crystal, symmetry, case, theory, E_vac − E_VBM [eV], experiment
(10-10) Ge2 La6 S14 Ti1 surface, "P3, #143", "top layer S, then S and La, from the bulk band edges", r2SCAN meta-GGA, 4.37, -
(001) H2 O14 Pd1 S4 surface, "P21/c, #14", "top layer O, then O and O, from the bulk band edges", r2SCAN+rVV10, 7.50, -
Y2Ru2O7 (yttrium ruthenate), "Fd-3m, #227", "(100)-oriented surface, top layer a half layer of Y2Ru2, then O, from the bulk band edges", HSE06 hybrid DFT, 4.43, -
(10-10) Cu1 La1 O2 surface, "P63/mmc, #194", "top layer CuO2, then 2 La, from the bulk band edges", r2SCAN meta-GGA, 4.88, -
CsNiCl3 (cesium nickel trichloride), "P63/mmc, #194", "(11-20)-oriented surface, top layer Cl, then CsNiCl, from the bulk band edges", r2SCAN+U+rVV10, 7.20, -
Pb3O4, Pbam, "(110) surface, ending in O over 2 Pb, from the bulk band edges", HSE06 hybrid DFT, 5.55, -
rhombohedral Bi2Te3, R-3m, "(0001) surface, ending in Te over Bi, from the bulk band edges", r2SCAN+rVV10, 5.18, Bi2Te3 (R-3m): ionisation energy = 5.3 eV (photoemission threshold)
(11-2) Ba1 Cr1 O8 P2 surface, "C2/m, #12", "top layer O, then O and 2 O, from the bulk band edges", r2SCAN meta-GGA, 7.37, -
Hf3SiO8, P-43m, "(111) surface, ending in O over 3 O and Hf3Si, from the bulk band edges", r2SCAN meta-GGA, 7.21, -
C24H24Cl6Cu2N4O8, P-1, "(010) surface, ending in 2 N (out of N2Cl) over half a plane of H, C2H (out of C3OH), H, C, C, H (out of HCl), C, C (out of CH), 2 H (out of CH2), CH, C (out of CH), CH (out of CH2) and CH, from the bulk band edges", HSE06 hybrid DFT, 6.97, -
(210) cubic perovskite strontium zirconium oxide surface, -, "top layer a half layer of SrO, then ZrO2, from the bulk band edges", r2SCAN meta-GGA, 4.74, -
(0001) La2 Mg1 O6 V1 surface, "R-3, #148", "top layer Mg, then LaO3, from the bulk band edges", r2SCAN+U, 2.37, -